First-principles data

gallium nitride, Ca dopant on a Ga site neighboring Li at an interstitial site (Ca_Ga–Li_i), charge +1, spin 1/2, about Cs symmetry, nucleus: Ga with 4 N at 1.93 to 1.95 Å, 3.27 Å from the atom with the most spin / DD-PBE0 on HSE06 geometries (remark: the isotropic part lacks core polarization) / isotropic hyperfine parameter a(⁶⁹Ga) -10.3 MHz / b(⁶⁹Ga) (axial hf term, A∥ = a + 2b) 0.54 MHz